Computed values

| Crystal | Case | Theory | Remark | Distance from the attacked Si to the molecule's F [Å] |
|---|---|---|---|---|
| hydrogenated amorphous silicon carbide (SiC:H) with 42% H (modelled as Si40C44H60) | reaction Si-CH3 + HF → Si-F + CH4 of one molecule with one Si-CH3 bond, at one 1.88 Å bond picked for a low transition state, with the attacked Si bonded to 2 C and 2 Si, and the leaving C to 3 H and 1 Si at angles of 108°, 109° and 114° to the bond, in the product | r2SCAN+rVV10 | the glass is a bond-switching model | 1.64 |
| methylated silica glass (SiCOH) with equal numbers of methyl groups and Si atoms (simulation cell Si$_{22}$C$_{22}$O$_{33}$H$_{66}$) | reaction Si-CH3 + HF → Si-F + CH4 of one molecule with one Si-CH3 bond, one representative 1.84 Å Si–C bond, first shell of attacked Si: 3 O + 1 C, of leaving C: 3 H + 1 Si at 110°, 111° and 112° from the bond, values for the reacted structure | r2SCAN+rVV10 | the glass is a bond-switching model | 1.59 |